DFT results

With r²SCAN+U, we obtain for KMn2O4 (P-1) a Mn–O nearest-neighbor distance of 1.89 angstrom and a K–O nearest-neighbor distance of 2.67 angstrom.
With r²SCAN+rVV10, we obtain for Sr3Cu2Zn2Sb4 (#164) a Cu–Sb nearest-neighbor distance of 2.60 angstrom, a Zn–Sb nearest-neighbor distance of 2.69 angstrom and a Sr–Sb nearest-neighbor distance of 3.32 angstrom.
With r²SCAN, we obtain for BaReF8 (P4/nmm) a Re–F nearest-neighbor distance of 1.92 angstrom and a Ba–F nearest-neighbor distance of 2.79 angstrom.
Calculations on Cd2GeP4 (#62) with r²SCAN yield a shortest P–P distance of 2.21 angstrom, a Ge–P nearest-neighbor distance of 2.31 angstrom and a Cd–P nearest-neighbor distance of 2.60 angstrom.
Calculations on Ni3RhGe2 (#26) with r²SCAN yield a Ni–Ge nearest-neighbor distance of 2.27 angstrom and a Rh–Ge nearest-neighbor distance of 2.47 angstrom.
Calculations on Ca2PtSi2 (#12) with r²SCAN yield a shortest Si–Si distance of 2.43 angstrom, a Pt–Si nearest-neighbor distance of 2.47 angstrom and a Ca–Si nearest-neighbor distance of 3.02 angstrom.
With r²SCAN+U, we obtain for Cs2RbVOF5 (#107) a V–O nearest-neighbor distance of 1.64 angstrom, a V–F nearest-neighbor distance of 1.94 angstrom, a Rb–F nearest-neighbor distance of 2.66 angstrom and a Cs–F nearest-neighbor distance of 3.20 angstrom.
Calculations on PdTeI6 (#12) with r²SCAN+rVV10 yield a Pd–I nearest-neighbor distance of 2.65 angstrom and a Te–I nearest-neighbor distance of 2.93 angstrom.
Calculations on La2Cr2Si2N (#12) with r²SCAN yield a Cr–N nearest-neighbor distance of 1.98 angstrom, a Cr–Si nearest-neighbor distance of 2.53 angstrom and a La–N nearest-neighbor distance of 2.65 angstrom.
Calculations on NbNiAl (#74) with r²SCAN yield a shortest Ni–Ni distance of 2.44 angstrom, a Ni–Al nearest-neighbor distance of 2.45 angstrom and a Nb–Ni nearest-neighbor distance of 2.84 angstrom.
With r²SCAN+U+rVV10, we obtain for RbCuMnCl5 (#15) a Cu–Cl nearest-neighbor distance of 2.26 angstrom, a Mn–Cl nearest-neighbor distance of 2.43 angstrom and a Rb–Cl nearest-neighbor distance of 3.20 angstrom.
Calculations on Y4GeTe2S (#10) with r²SCAN+rVV10 yield an Y–Ge nearest-neighbor distance of 2.82 angstrom, an Y–S nearest-neighbor distance of 2.82 angstrom and an Y–Te nearest-neighbor distance of 3.10 angstrom.
With r²SCAN, we obtain for CoNiZnGa (#216) a Co–Ga nearest-neighbor distance of 2.48 angstrom, a Co–Zn nearest-neighbor distance of 2.48 angstrom and a Ni–Zn nearest-neighbor distance of 2.48 angstrom.
Calculations on V3Ni6Ga (P21/m) with r²SCAN yield a shortest Ni–Ni distance of 2.43 angstrom, a Ni–Ga nearest-neighbor distance of 2.44 angstrom, a V–Ni nearest-neighbor distance of 2.44 angstrom and a shortest V–V distance of 2.48 angstrom.
With r²SCAN, we obtain for Ag2Te (P4/nmm) an Ag–Te nearest-neighbor distance of 2.91 angstrom and a shortest Ag–Ag distance of 2.96 angstrom.
With r²SCAN, we obtain for PbTi4S8 (#166) a Ti–S nearest-neighbor distance of 2.43 angstrom and a Pb–S nearest-neighbor distance of 2.90 angstrom.